Simulation summary

Crystal; Symmetry; Case; Method; Remark; Enthalpy of formation [eV per atom]
Zn₄SeTe₃; P3m1, no. 156; -; vdW-DF3-opt2; -; -0.44
SrNi4P2; Cmmm; -; GGA-PBEsol; -; -0.64
NbWSnS₆; Cm, no. 8; free-standing 2D crystal, 1-layer slab; HSE06+D3(BJ); doubtful: it includes the strain energy of another functional's geometry; -0.61
Sr₃Pd₂Al₉; Immm, no. 71; -; LDA; doubtful: it includes the strain energy of another functional's geometry; -0.47